crystal; space group; method; remark; magnetic moment [μ_B/atom]
Fe2Al; P-3m1; r²SCAN; -; 1.58
Ta5PtZn2; P-4m2; r²SCAN; -; 0.00
SrGeO3; P-1; HSE06; -; 0.00
Mg8Nb7O24(HCO3); Pm; r2SCANh; -; 0.00
Cs3AuI2; P-3m1; HSEsol; -; 0.00
Zr4PdCuGe4P2S2; I4/mmm; r²SCAN; -; 0.00
CsSnIO6; P312; r2SCANh; -; 0.00
Sr3Al3Ge2SbO14; P321; r²SCAN; -; 0.00
Lu2Mg3Pb3; P63/mcm; r²SCAN; -; 0.00
Li2VF6; Pnma; r2SCAN+rVV10; the magnetic order is undecided; 0.11
La3Sc5O12; Ia-3d; HSE06; -; 0.00
Ra7Ba25O32; P-6m2; r²SCAN; -; 0.00
MnGa2; P-1; r²SCAN; -; 0.00
Sb2O5; C2/c; r²SCAN; -; 0.00
Rh5Ge4; R3; PBEsol; -; 0.00
K2CaOsO6; Fm-3m; r²SCAN; -; 0.00
Ta2Si3As; Pmma; r²SCAN; -; 0.00
Cu2Ga2SeS3; C2; HSE06; -; 0.00
Li5AlO4; Pmmn; r²SCAN; -; 0.00
Mo2Pt; C2/m; r²SCAN; -; 0.00
LiCo34BO36; Pm; r2SCAN+U; the magnetic order is undecided; 0.08
Pt9As8; Fm-3m; r2SCAN+rVV10; -; 0.00
Bi2Mg8Te5; P3m1; r2SCAN+rVV10; -; 0.00
Co2TaSi; Fm-3m; r²SCAN; -; 0.73